Simulation summary

When a w-AlN(0001) capacitor (Pt(111) electrodes, shorted, V = 0) (8 cation planes thick, fcc Pt strained to fit the film, abrupt single-domain model, with 1 N removed and 1 O added for each outermost cation at its top interface, polarized toward the top interface) is calculated with LDA on r²SCAN+rVV10 geometries (remark: the same calculation in HSE06 missed its lab check; an electrode reconstructed), the Φn (P pointing away from the interface) is 3.01 eV, the electron barrier height for polarization directed toward the interface is 0.57 eV, the hole barrier height for polarization directed away from the interface is 1.23 eV and the depth of the valence-band maximum below the electrode Fermi level (P toward the interface) is 3.66 eV. We ran RPBE on r²SCAN+rVV10 geometries on the short-circuited W(110)/Pca2_1-Hf0.5Zr0.5O2(001)/W(110) heterostructure (8 cation planes thick, ordered alloy, bcc W strained to fit the film, abrupt single-domain model, polarization counted from cubic fluorite, with Ru in place of the metal of the electrode's first plane at its top interface, polarized toward the top interface) (remark: the same calculation in HSE06 missed its lab check; an electrode reconstructed) and found that its Φn (P pointing away from the interface) is 1.42 eV, its electron barrier height for polarization directed toward the interface is 2.25 eV, its hole barrier height for polarization directed away from the interface is 2.76 eV and its depth of the valence-band maximum below the electrode Fermi level (P toward the interface) is 1.93 eV. We ran PBEsol with a finer k-mesh on r²SCAN+rVV10 geometries on a ferroelectric o-phase (Pca21) HfO2 (001) layer between two grounded Ti-terminated TiB2 (0001) contacts (8 cation planes thick, AlB2-type TiB2 strained to fit the film, abrupt single-domain model, polarization counted from cubic fluorite) (remark: the same calculation in HSE06 missed its lab check) and found that its Φn (P pointing away from the interface) is 0.93 eV, its electron barrier height for polarization directed toward the interface is 0.60 eV, its hole barrier height for polarization directed away from the interface is 3.42 eV and its depth of the valence-band maximum below the electrode Fermi level (P toward the interface) is 3.75 eV. We ran TASK on r²SCAN+rVV10 geometries on the short-circuited Ru(0001)/Pca2_1-Hf0.5Zr0.5O2(111)/Ru(0001) heterostructure (6 cation planes thick, ordered alloy, hcp Ru strained to fit the film, abrupt single-domain model, polarization counted from cubic fluorite, with Mo in place of the metal of the electrode's first plane at its top interface, polarized away from the top interface) (remark: the same calculation in HSE06 missed its lab check) and found that its Φn (P pointing away from the interface) is 1.44 eV, its electron barrier height for polarization directed toward the interface is 2.42 eV, its hole barrier height for polarization directed away from the interface is 3.89 eV and its depth of the valence-band maximum below the electrode Fermi level (P toward the interface) is 2.91 eV. When a w-Al0.67Sc0.33N(0001) capacitor (Mo(110) electrodes, shorted, V = 0) (8 cation planes thick, ordered alloy with zigzag chains of the rarer cation, bcc Mo strained to fit the film, abrupt single-domain model, with Hf in place of all the outermost cations at its top interface, polarized away from the top interface) is calculated with HSE06 band edges on the r²SCAN+rVV10 line-up (remark: this method missed its lab check), the Φn (P pointing away from the interface) is 1.28 eV, the electron barrier height for polarization directed toward the interface is 1.76 eV, the hole barrier height for polarization directed away from the interface is 2.95 eV and the depth of the valence-band maximum below the electrode Fermi level (P toward the interface) is 2.46 eV. We ran PBEsol on r²SCAN+rVV10 geometries on a ferroelectric o-phase (Pca21) Hf0.5Zr0.5O2 (001) layer between two grounded O-terminated RuO2 (100) contacts (8 cation planes thick, ordered alloy, rutile RuO2 strained to fit the film, abrupt single-domain model, polarization counted from cubic fluorite, with 1/2 H added for each outermost cation at its top interface, polarized toward the top interface) (remark: the same calculation in HSE06 missed its lab check; an electrode reconstructed; sensitive to spin) and found that its Φn (P pointing away from the interface) is 3.11 eV, its electron barrier height for polarization directed toward the interface is 1.89 eV, its hole barrier height for polarization directed away from the interface is 0.92 eV and its depth of the valence-band maximum below the electrode Fermi level (P toward the interface) is 2.14 eV. We ran PBEsol on r²SCAN+rVV10 geometries on a ferroelectric o-phase (Pca21) Hf0.5Zr0.5O2 (001) layer between two grounded Ti-terminated TiN (111) contacts (8 cation planes thick, ordered alloy, rock-salt TiN strained to fit the film, single domain, polarization counted from cubic fluorite, with Sn in place of all the outermost cations at its top interface, polarized toward the top interface) (remark: the same calculation in HSE06 missed its lab check; an interface reacted) and found that its Φn (P pointing away from the interface) is 0.84 eV, its electron barrier height for polarization directed toward the interface is 1.60 eV, its hole barrier height for polarization directed away from the interface is 3.24 eV and its depth of the valence-band maximum below the electrode Fermi level (P toward the interface) is 2.48 eV. When a shorted capacitor of polar (Pca21) HfO2 (001) between N-ended WN(0001) electrodes (8 cation planes thick, NiAs-type WN strained to fit the film, abrupt single-domain model, polarization counted from cubic fluorite) is calculated with HSE06 band edges on the r²SCAN+rVV10 line-up (remark: this method missed its lab check; the electrode is strained by up to 6.7%; an electrode reconstructed), the Φn (P pointing away from the interface) is 2.16 eV and the depth of the valence-band maximum below the electrode Fermi level (P toward the interface) is 0.92 eV. When a shorted parallel-plate capacitor made of (0001)-oriented WZ Al0.67Sc0.33N and (111)-oriented, titanium-terminated TiN electrodes (8 cation planes thick, ordered alloy with zigzag chains of the rarer cation, rock-salt TiN strained to fit the film, abrupt single-domain model, with Hf in place of all the outermost cations at its top interface, polarized toward the top interface) is calculated with PBEsol with a finer k-mesh on r²SCAN+rVV10 geometries (remark: the same calculation in HSE06 missed its lab check; the electrode is strained by up to 5.6%), the Φn (P pointing away from the interface) is 0.33 eV, the electron barrier height for polarization directed toward the interface is 0.69 eV, the hole barrier height for polarization directed away from the interface is 2.42 eV and the depth of the valence-band maximum below the electrode Fermi level (P toward the interface) is 2.06 eV. We ran RPBE on r²SCAN+rVV10 geometries on an m-phase (P21/c) HfO2(001) capacitor with Ru(0001) top and bottom electrodes shorted together (8 cation planes thick, clamped to the polar phase's lattice, twofold axis a along the polar phase's long axis, hcp Ru strained to fit the film, abrupt single-domain model) (remark: the same calculation in HSE06 missed its lab check; the electrode is strained by up to 6.4%) and found that its electron injection barrier (average of top and bottom contacts) is 1.33 eV and its ΦBp (mean of top and bottom interfaces) is 2.91 eV. When a shorted MIM structure with rhodium-terminated RhAl(001) plates and a (001)-oriented P4mm KNbO3 insulator (16 cation planes thick, ending in NbO2 below and KO above, CsCl-type RhAl strained to fit the film, abrupt single-domain model, polarized toward the top interface) is calculated with LDA on r²SCAN+rVV10 geometries (remark: the same calculation in HSE06 missed its lab check; the electrode is strained by up to 5.6%; sensitive to the k-mesh; carriers spilled into the film in r2SCAN+rVV10, so barriers and fields reflect a pinned band edge, not the interface), the Φn (P pointing away from the interface) is -0.11 eV, the electron barrier height for polarization directed toward the interface is -0.26 eV, the hole barrier height for polarization directed away from the interface is 1.63 eV and the depth of the valence-band maximum below the electrode Fermi level (P toward the interface) is 1.78 eV. We ran r²SCAN+rVV10 on a ferroelectric o-phase (Pca21) Hf0.5Zr0.5O2 (001) layer between two grounded O-terminated IrO2 (100) contacts (8 cation planes thick, ordered alloy, rutile IrO2 strained to fit the film, abrupt single-domain model, polarization counted from cubic fluorite, with 1/2 O added and 1/2 H added for each outermost cation at its top interface, polarized toward the top interface) (remark: the same calculation in HSE06 missed its lab check; sensitive to spin) and found that its Φn (P pointing away from the interface) is 3.62 eV, its electron barrier height for polarization directed toward the interface is 3.75 eV, its hole barrier height for polarization directed away from the interface is 1.01 eV and its depth of the valence-band maximum below the electrode Fermi level (P toward the interface) is 0.87 eV.